Simulation summary

- AlSb (F-43m, No. 216), Ga substituting for Al at the Sb core of a 90° Shockley partial, Burgers vector 1/6⟨112⟩, line along ⟨110⟩, glide plane (111), core structure: glide set, with the double-period reconstruction, one defect per 17.5 Å of line: r2SCAN d_min(Ga–X) in bulk, X = any neighboring atom, charge state 0 2.67 Å, Lowdin charge of Ga, bulk defect in charge state 0 -0.16 e, ΔV_rel (bulk, q = 0) -1.2 Å^3